crystal & symmetry & case & theory & remark & result \\
\hline
ordered KIn₀.₅Ga₀.₅O₂ & I4̄, tetragonal & - & r2SCAN meta-GGA & - & average volume per atom 16.4 Å³/atom \\
NiAg₂Zn₅ & I4/mmm, tetragonal & - & r2SCAN meta-GGA & - & unscreened Drude plasma frequency ħω_p 7.51 eV; minimum unscreened plasma energy over polarizations 6.72 eV; ħω of the lowest plasmon 11.46 eV; localised surface plasmon Q factor (−ε1/ε2) for 633 nm light 0.38; solar absorptance of an opaque sample 27 %; light transmittance τv of a 10 nm layer 25 % \\
Lu₁₁Y₅O₂₄ & C2, monoclinic & - & r2SCAN meta-GGA & - & electron band mass 0.49 mₑ \\
SrMnO2Br & Cmcm & - & r2SCAN+U & - & net spin moment 0.00 μB/atom \\
Rb₃VO₃S & P2₁/m, monoclinic & - & r2SCAN meta-GGA & - & second-order elastic constant C11 31.4 GPa; second-order elastic constant C12 10.9 GPa; second-order elastic constant C13 18.8 GPa; second-order elastic constant C22 51.0 GPa; second-order elastic constant C23 19.9 GPa; second-order elastic constant C33 57.5 GPa \\
Na₂ReF₇ & C2/c, monoclinic & - & r2SCAN meta-GGA & - & average Bader charge of Na 0.92 e; average Bader charge of Re 2.93 e; average Bader charge of F -0.68 e \\
BaPd₂SnSe₄ & I4̄2m, tetragonal & 119Sn Mössbauer spectrum & r2SCAN+rVV10 & - & chemical isomer shift of tin relative to SnO₂ or CaSnO₃ 2.09 mm/s; electric quadrupole splitting at the tin nucleus 0.19 mm/s; Vzz(Sn) -2.29 ×10²¹ V/m²; electric field gradient asymmetry η at the tin nucleus 0.00 \\
Y2NiIr3 & R-3m & - & r2SCAN meta-GGA & metallic, and in good metals electrons carry most of the heat & bulk-to-shear modulus ratio 2.42; longitudinal elastic wave velocity (vl) 4.76 km/s; S-wave velocity VS 2.45 km/s; Debye-averaged speed of sound 2.75 km/s; Debye temperature (ΘD) 317 K; minimum lattice thermal conductivity 0.81 W/(m·K) \\
RhSbTe & P21/c & - & r2SCAN meta-GGA & - & solar absorptance of an opaque sample 50 %; light transmittance τv of a 10 nm layer 17 %; spectral extent of optical hyperbolicity 0.00 eV; mean imaginary part of the interband dielectric function from 800 to 2500 nm 7.1 \\
RbTl₂Ga₃F₁₂ & R3̄m, rhombohedral & - & HSE06 hybrid DFT & - & calculated bandgap energy 6.35 eV \\
AgPtAsO₆ & P3̄1c, trigonal & - & r2SCAN meta-GGA & - & bulk-to-shear modulus ratio 3.42; longitudinal elastic wave velocity (vl) 4.68 km/s; S-wave velocity VS 2.15 km/s; Debye-averaged speed of sound 2.42 km/s; Debye temperature (ΘD) 321 K; minimum lattice thermal conductivity 0.99 W/(m·K) \\
Mg₂Pt₃Ga₅ & Cmc2₁, orthorhombic & - & r2SCAN meta-GGA & - & avg. Bader vol. (Mg) 6.1 Å3; avg. Bader vol. (Pt) 26.6 Å3; avg. Bader vol. (Ga) 15.4 Å3 \\
Rb2CdCrCl6 & I4/mmm & - & r2SCAN+U+rVV10 & - & net magnetization 0.18 T \\
MnP-type ruthenium monophosphide & - & - & r2SCAN meta-GGA & - & occupation n_4d per Ru atom 7.4; DOS-weighted average of E − EF over occupied Ru 4d states -3.14 eV; occupation n_3p per P atom 3.3; DOS-weighted average of E − EF over occupied P 3p states -5.17 eV \\
Cs₃Ac₂PaTe₆ & C2/m, monoclinic & - & r2SCAN+rVV10 & - & formation enthalpy -1.55 eV per atom \\
Co2AgAl3 & P4/mmm & - & r2SCAN meta-GGA & - & formation enthalpy -0.36 eV per atom \\